Computed values

amorphous In-Ga-Zn oxide (In:Ga:Zn = 5:1:6), Ga atom (bonded to 4 O; 2.85 Å from the defect) at interstitial H (charge -1; as a hydroxyl; nearest metals In at 2.6 Å, In at 2.7 Å, In at 2.7 Å, Zn at 2.8 Å and Ga at 2.9 Å) by HSE06 on r2SCAN geometries (remark: such values missed their lab check; a learned potential made the glass; metals trap two of the electrons, and in HSE06 such forms are almost never as stable as charge +1; includes a lasting rearrangement of the glass) → nuclear quadrupole coupling constant C_Q of ⁷¹Ga 23.2 MHz